## C2SiW (#186), neutral W-on-Si antisite defect (WSi), 32-site supercell, all Δμ = 0 relative to the elemental phases
DFT (PBEsol) results
E_form: 1.54 eV

## B6Y (#221), neutral missing Y atom (VY), Y-rich environment, 28 atoms per supercell
optB88-vdW results
remark: doubtful: it includes the strain energy of another functional's geometry
E_form: 3.37 eV

## CoNiSi2 (Pmn21), neutral Si vacancy (site 2 of 2), under -1.5% of biaxial strain in the (100) plane (on the ordered crystal's own axes), 32-atom cell, from the pure elements
DFT (PBEsol) results
E_form: 3.58 eV

## ordered Zr1.5Ti0.5N (#38), neutral native N interstitial (N_i), 24-site supercell, all Δμ = 0 relative to the elemental phases
PET-OMat-S (machine-learned potential) results
E_form: -2.73 eV

## GeSi11 (Cm), neutral Si vacancy (site 1 of 11), 36-atom cell, Ge-rich
DFT-LDA results
remark: doubtful: it includes the strain energy of another functional's geometry
E_form: 3.38 eV

## WO3 (Pm-3m), neutral O vacancy, 32-atom cell, O-rich
DFT (PBEsol) results
remark: doubtful: it includes the strain energy of another functional's geometry
E_form: 3.52 eV

## RbS2Tm (#166), neutral missing Tm atom (VTm), 28-site supercell, all Δμ = 0 relative to the elemental phases
DFT (PBEsol) results
E_form: 8.36 eV

## CaN2 (#139), neutral interstitial H atom (H_i), N-rich environment, 24 atoms per supercell
DFT (PBE) results
E_form: 0.86 eV

## CuAu-ordered InGaSb2 (P-4m2), neutral In-on-Ga antisite, 32-atom cell, from the pure elements
PET-OMAD-S (machine-learned potential) results
E_form: 0.07 eV

## ordered Al0.5Ga0.5P0.25As0.75 (#6), neutral missing Al atom (VAl) (next to 4 As), 32-site supercell, all Δμ = 0 relative to the elemental phases
SevenNet-0 (machine-learned potential) results
E_form: 2.48 eV

## A15 Cr3Si, neutral Cr-on-Si antisite defect (CrSi), Si-rich environment, 32 atoms per supercell
r2SCAN meta-GGA results
E_form: 2.75 eV

## PtS6Sn2 (#164), neutral S-on-Sn antisite defect (SSn), 36-site supercell, all Δμ = 0 relative to the elemental phases
PET-OMat-S+D3(BJ) (machine-learned potential) results
E_form: 2.73 eV

## laitakarite (Bi4Se3) (R-3m), neutral Se-on-Bi antisite (next to 6 Se), 28-atom cell, Se-rich
PBE+D3(BJ) results
E_form: 1.05 eV

## PtNi2Cu2Al5 (P3m1), neutral Ni interstitial, 30-atom cell, from the pure elements
DFT-LDA results
E_form: -0.89 eV

## NbSi4Ti (#22), neutral missing Ti atom (VTi), 36-site supercell, all Δμ = 0 relative to the elemental phases
PET-OMat-S (machine-learned potential) results
E_form: 4.06 eV

## Al6MoTi (#12), neutral missing Al atom (VAl) (next to 8 Al, 3 Mo and 1 Ti), 24-site supercell, all Δμ = 0 relative to the elemental phases
MACE-MPA-0 (machine-learned potential) results
E_form: 1.62 eV

## AlGeHSr (#156), neutral missing Sr atom (VSr), 36-site supercell, all Δμ = 0 relative to the elemental phases
r2SCAN+D3(BJ) results
remark: doubtful: it includes the strain energy of another functional's geometry
E_form: 4.98 eV

## In2AlAs3 (I-4m2), neutral As-on-Al antisite, 30-atom cell, from the pure elements
DFT (PBEsol) results
remark: doubtful
E_form: 1.91 eV

## ordered WS0.25Se1.75 (#156), neutral native Se interstitial (Se_i), 36-site supercell, all Δμ = 0 relative to the elemental phases
PBE+D3(BJ) results
remark: doubtful
E_form: 2.48 eV

## Cd2Zn4Se3Te3 (P3m1), neutral Zn vacancy (site 1 of 4), 36-atom cell, from the pure elements
SevenNet-l3i5 (machine-learned potential) results
E_form: 1.85 eV

## C5GeSi4Sn2 (#6), neutral missing Sn atom (VSn) (site 2 of 2), 24-site supercell, all Δμ = 0 relative to the elemental phases
DFT-LDA results
remark: doubtful: it includes the strain energy of another functional's geometry
E_form: 4.12 eV

## Ca3Ag3AsP2 (P3), neutral P vacancy (next to 6 Ag and 3 Ca), 27-atom cell, from the pure elements
PW91 results
remark: doubtful: it includes the strain energy of another functional's geometry
E_form: 1.88 eV

## HfNbS4, neutral Nb-on-Hf antisite defect (NbHf) in a sheet, biaxial strain ε∥ = +1%, cell size 36 atoms, pure-element references
SevenNet-l3i5 (machine-learned potential) results
E_form: 1.69 eV

## BaO9Si3Ti (#188), neutral Ti-on-Si antisite defect (TiSi), 28-site supercell, all Δμ = 0 relative to the elemental phases
r2SCAN meta-GGA results
E_form: -0.06 eV

## CNNbTi (#119), neutral missing C atom (VC) (next to 2 Nb and 4 Ti), 32-site supercell, all Δμ = 0 relative to the elemental phases
PET-MAD-S 1.6 (machine-learned potential) results
E_form: 1.17 eV

## scheelite-type GeHfO4, neutral missing Hf atom (VHf), 24-site supercell, all Δμ = 0 relative to the elemental phases
PET-OMat-S (machine-learned potential) results
E_form: 16.66 eV

## GeN4Si2 (#11), neutral missing N atom (VN) (site 3 of 4), 28-site supercell, all Δμ = 0 relative to the elemental phases
SevenNet-l3i5 (machine-learned potential) results
E_form: 3.86 eV

## MgN2Sn (#160), neutral Mg-on-Sn antisite defect (MgSn), 28-site supercell, all Δμ = 0 relative to the elemental phases
RPBE results
remark: doubtful: it includes the strain energy of another functional's geometry
E_form: 0.12 eV

## AlMg4Sb (#166), neutral missing Mg atom (VMg) (10-fold site), 24-site supercell, all Δμ = 0 relative to the elemental phases
SCAN results
remark: doubtful: it includes the strain energy of another functional's geometry
E_form: 1.06 eV

## wurtzite CSi, neutral C-on-Si antisite defect (CSi), C-rich environment, 36 atoms per supercell
SCAN results
remark: doubtful: it includes the strain energy of another functional's geometry
E_form: 3.26 eV

## Ba2Hg3O14Pd7 (#12), neutral native Hg interstitial (Hg_i), 26-site supercell, all Δμ = 0 relative to the elemental phases
r2SCAN meta-GGA results
E_form: 2.16 eV

## Li2MnO4Si (#42), neutral missing O atom (VO) (site 2 of 2), 32-site supercell, all Δμ = 0 relative to the elemental phases
DFT (PBEsol) results
E_form: 5.67 eV